Computed values

Formula	Space group	Case	Functional	Remark	Result
Al	Fm-3m	Fe on Al's site at the 1/2⟨110⟩ edge dislocation, Burgers vector 1/2⟨110⟩, line along ⟨112⟩, glide plane (111), one defect per 9.8 Å of line	GGA-PBEsol	-	nearest-neighbor distance of Fe in the bulk 2.73 angstrom; Löwdin charge of Fe in the bulk 0.49 e; Hirshfeld μ(Fe), bulk site 0.70 μ_B
Si	Fd-3m	interstitial Fe at the perfect screw dislocation, Burgers vector 1/2⟨110⟩, line along ⟨110⟩, core structure: glide set, reconstructed with a double period, one defect per 15.4 Å of line	r²SCAN	-	nearest-neighbor distance of Fe in bulk, q = +1 2.41 angstrom; Löwdin charge of Fe in the bulk, charge state +1 0.77 e; Hirshfeld magnetic moment of Fe in the bulk in charge state +1 2.46 μ_B
Cu	Fm-3m, No. 225	substitutional Fe on the Cu site at the 1/2⟨110⟩ edge dislocation, slip vector 1/2⟨110⟩ on (111), line sense along ⟨112⟩, one defect per 8.7 Å of dislocation length	GGA-PBEsol	-	nearest-neighbor distance of Fe in the bulk 2.52 angstrom; Löwdin charge of Fe in the bulk 0.14 e; Hirshfeld μ(Fe), bulk site 2.57 μ_B
GaN	P63mc	Fe on Ga's site at the threading edge (a-type) dislocation, Burgers vector 1/3⟨11-20⟩, line along [0001], glide plane (1-100), core structure: 5/7 ring, one defect per 10.4 Å of line	r²SCAN	-	Fe nearest-neighbour distance at the dislocation core (q = +1) 1.87 angstrom; q_Löwdin(Fe) at the dislocation core, defect charge q = +1 1.28 e; Hirshfeld magnetic moment of Fe at the dislocation core in charge state +1 3.36 μ_B; lowest-energy site to core center distance (q = +1) 1.3 angstrom; percentage excess in Voronoi volume, in the pristine core, at its preferred site in charge state +1 12.8 %
single interstitial Fe atom in a-SiO2	-	for q = 0, averaged over cells with only the lowest-energy site of each counted	r²SCAN	this method missed its lab check; a learned potential made the glass	nearest-neighbor distance of Fe 1.80 angstrom